Within r²SCAN+rVV10, BaS3Te [P21/m] is found to have a ρ of 4.20 g cm⁻³, an E_compound − E_competing phases of 13 meV/atom and a cohesion energy of 3.87 eV per atom.
O12Si5Ti [C2] was studied in r2SCAN meta-GGA, where its ρ equals 2.66 g cm⁻³, its E_compound − E_competing phases equals 39 meV/atom and its cohesion energy equals 6.48 eV per atom.